First-principles data

compound, case, method, remark, result
amorphous In-Zn-O with In:Zn = 1:2, "Zn atom (bonded to 4 O at 1.87 to 2.09 Å), quenched, defect-free, sample ID 4", DFT (r2SCAN), such values missed their lab check; a learned potential made the glass, ⁶⁷Zn quadrupole coupling constant (C_Q) -23.0 MHz; EFG asymmetry parameter η 0.88
amorphous 2:1:3 indium-gallium-zinc oxide, "Zn atom (bonded to 4 O; 2.27 Å from the defect) at interstitial H (charge +1; as a hydroxyl; nearest metals Zn at 2.3 Å, Zn at 2.5 Å, Zn at 2.5 Å, Zn at 2.6 Å and Ga at 2.8 Å)", LAK on r2SCAN geometries, "such values missed their lab check; a learned potential made the glass; the sign means little, as η is near 1", ⁶⁷Zn quadrupole coupling constant (C_Q) 26.1 MHz
amorphous Ga-Zn-O with Ga:Zn = 1:2, "Zn atom (bonded to 5 O; 3.90 Å from the defect) at an O vacancy holding one H (charge +1; as H on metal; the missing O was bonded to 1 Ga and 3 Zn; nearest metals Ga at 1.7 Å, Zn at 2.2 Å, Zn at 2.3 Å, Zn at 2.6 Å and Zn at 3.4 Å)", DFT (r2SCAN), such values missed their lab check; a learned potential made the glass, ⁶⁷Zn quadrupole coupling constant (C_Q) -23.4 MHz; EFG asymmetry parameter η 0.34
amorphous Ga-Zn oxide (Ga:Zn = 1:5), "Zn atom (bonded to 4 O; 3.85 Å from the defect) at an O vacancy holding one H (charge +1; as H on metal; the missing O was bonded to 1 Ga and 2 Zn; nearest metals Ga at 1.7 Å, Zn at 1.9 Å, Zn at 2.1 Å, Ga at 3.2 Å and Zn at 3.2 Å)", LAK on r2SCAN geometries, such values missed their lab check; a learned potential made the glass, ⁶⁷Zn quadrupole coupling constant (C_Q) 25.7 MHz
amorphous In-Zn-O with In:Zn = 1:5, "Zn atom (bonded to 4 O; 3.59 Å from the defect) at an O vacancy (charge 0; the missing O was bonded to 2 In and 2 Zn; nearest metals In at 1.2 Å, Zn at 2.0 Å, In at 2.5 Å, Zn at 2.7 Å and Zn at 3.6 Å)", LAK on r2SCAN geometries, such values missed their lab check; a learned potential made the glass, ⁶⁷Zn quadrupole coupling constant (C_Q) -17.8 MHz
amorphous Ga-Zn-O with Ga:Zn = 1:1, "Zn atom (bonded to 4 O at 1.91 to 2.13 Å), quenched, defect-free, sample ID 6", HSE06 on r2SCAN geometries, "such values missed their lab check; a learned potential made the glass; the sign means little, as η is near 1", ⁶⁷Zn quadrupole coupling constant (C_Q) 27.6 MHz